DFT results

PBEsol run on ScHfPt4Si2 (scandium hafnium platinum silicide) (Amm2), neutral Hf-site vacancy, 32 atoms per supercell finished: D(E) averaged from about 0.4 eV below to about 0.4 eV above EF = 0.335 states/eV per atom
r2SCAN run on Cu2AgSn3Sb3 (copper silver tin antimonide) (R3) finished: D(E) averaged from about 0.4 eV below to about 0.4 eV above EF = 0.416 states/eV per atom
optB88-vdW run on YZrCu2Ga2 (P-6m2), (11-20) surface, 6.4 Å film finished: work function Φ = 4.00 eV
r2SCAN run on Y8InSn5 (I-4), neutral Sn vacancy (site 2 of 2), 28-atom cell, from the pure elements finished: energy of formation = 2.87 eV